{"compound": "Ru2Si", "space_group": "Pnma, No. 62", "system": "isolated 0.62 nm thick (001) slab, 10 atomic layers thick, terminated on each side by Si 0.24 Å above the next Ru plane before relaxation, current in the [010] direction at 300 K", "method": "PBEsol + non-self-consistent spin-orbit coupling on rescaled r2SCAN geometries", "remark": "not checked against measurements", "ballistic conductance per unit width [G₀/nm]": 4.99, "ballistic conductance per unit cross-sectional area [×10¹⁵ S/m²]": 0.630, "ballistic conductance per area normalized to the bulk value": 0.865, "σ/σ_bulk in the constant relaxation time approximation with τ = τ_bulk": 0.692}
{"compound": "RuAl", "space_group": "Pm-3m", "system": "free-standing 0.45 nm thick (100) film, 3 atomic layers, both faces Al-terminated, 300 K, current along [010]", "method": "RPBE on rescaled r2SCAN geometries", "remark": "not checked against measurements", "width-normalized ballistic conductance at ΔEF = -0.2 eV [G₀/nm]": 2.76, "width-normalized ballistic conductance at ΔEF = -0.1 eV [G₀/nm]": 3.37, "width-normalized ballistic conductance at ΔEF = +0.1 eV [G₀/nm]": 3.98, "width-normalized ballistic conductance at ΔEF = +0.2 eV [G₀/nm]": 4.41}
{"compound": "W", "space_group": "Im-3m, No. 229", "system": "isolated 0.67 nm thick (110) slab, 3 layers of atoms, upper face decorated with ordered hydrogen adatoms (7 nm⁻²), J ∥ [001], T = 300 K", "method": "PBEsol on rescaled r2SCAN geometries", "remark": "not checked against measurements", "width-normalized ballistic conductance at ΔEF = -0.2 eV [G₀/nm]": 11.6, "width-normalized ballistic conductance at ΔEF = -0.1 eV [G₀/nm]": 10.6, "width-normalized ballistic conductance at ΔEF = +0.1 eV [G₀/nm]": 9.67, "width-normalized ballistic conductance at ΔEF = +0.2 eV [G₀/nm]": 10.3}
{"compound": "Mo", "space_group": "Im-3m", "system": "free-standing 0.18 nm thick (111) film, 2 atomic layers, 300 K, current along [1-21]", "method": "PBEsol on rescaled r2SCAN geometries", "remark": "not checked against measurements", "width-normalized ballistic conductance at ΔEF = -0.2 eV [G₀/nm]": 0.0001, "width-normalized ballistic conductance at ΔEF = -0.1 eV [G₀/nm]": 0.000, "width-normalized ballistic conductance at ΔEF = +0.1 eV [G₀/nm]": 0.000, "width-normalized ballistic conductance at ΔEF = +0.2 eV [G₀/nm]": 0.0001}